Computed values

| formula | method | remark | E_seg relative to the most stable bulk Cu site (negative = bound) [eV] |
|---|---|---|---|
| Zn diffusion along the fcc Cu Σ3[1-10](111) STGB | r2SCAN meta-GGA | this method missed its lab check | 0.00 |